Simulation summary

HfSnO4 (P21/m), P21/m order with 40% unlike pairs / SevenNet-l3i5 (machine-learned potential) / atomic volume: 12.0 A^3/atom
ordered CdS$_{0.5}$Se$_{0.5}$ (P4/mmm) / DFT (LDA) / atomic volume: 20.7 A^3/atom